Simulation summary

r2SCAN predicts that monoclinic Ta-Pd-Pt compound Ta$_{2}$Pd$_{6}$Pt in #12 has an asymmetry parameter η of the Ta EFG tensor of 0.97, a position of the highest-frequency peak in the tantalum NQR spectrum of 39.8 MHz, an electric field gradient (EFG) V$_{zz}$ at platinum nuclei of -18.9 ×10²¹ V/m² and an asymmetry parameter η of the Pt EFG tensor of 0.53.
r2SCAN predicts that orthorhombic W-Pd-Pt compound WPdPt$_{4}$ in #47 has an asymmetry parameter η of the W EFG tensor of 0.57, an electric field gradient (EFG) V$_{zz}$ at palladium nuclei of -0.38 ×10²¹ V/m², a magnitude of e²qQ/h at the Pd site of 6.07 MHz and a position of the highest-frequency peak in the palladium NQR spectrum of 1.65 MHz.
r2SCAN+U predicts that Sr₂CoTaO₆ in C2/m, no. 12 has an asymmetry parameter η of the Ta EFG tensor of 0.99, a magnitude of e²qQ/h at the Ta site of 1.17 MHz and a position of the highest-frequency peak in the tantalum NQR spectrum of 0.224 MHz.
r2SCAN predicts that monoclinic Ca$_{4}$Au$_{5}$Si$_{2}$ (calcium gold silicide) in #10 has an asymmetry parameter η of the Si EFG tensor of 0.34.